orthorhombic MgAlPO (No. 62) was studied in r2SCAN+rVV10, where its computed E_gap equals 2.71 eV.

Within DFT-r2SCAN, orthorhombic CaPtTl₂ (No. 63) is found to have a computed E_gap of 0.00 eV.

Within DFT-HSE06, rhombohedral CsSbO₃ (No. 148) is found to have a computed E_gap of 4.38 eV.

monoclinic MnV₄O₅ (No. 12) was studied in DFT-HSE06, where its computed E_gap equals 2.66 eV.

Within DFT-r2SCAN, hexagonal Ba₂NiZn₂P₃ (No. 194) is found to have a computed E_gap of 0.00 eV.

Within r2SCAN+rVV10, SbSe3 (P21/m) is found to have a computed E_gap of 0.26 eV.

Within DFT-HSE06, orthorhombic K₂NiAs₂ (No. 63) is found to have a computed E_gap of 1.40 eV.

Within DFT-r2SCAN, monoclinic TaNbOs₈ (No. 5) is found to have a computed E_gap of 0.00 eV.

Within r2SCAN+rVV10, trigonal LaHf₃As₄ (No. 164) is found to have a computed E_gap of 0.00 eV.

Within r2SCAN+U, Y4Cu2MnFeO10 (Pm) is found to have a computed E_gap of 1.45 eV.

Within DFT-HSE06, monoclinic MnFeF₅ (No. 15) is found to have a computed E_gap of 2.85 eV.

Within DD-RSH-CAM, BeP2O6 (I-42d) is found to have a computed E_gap of 11.48 eV.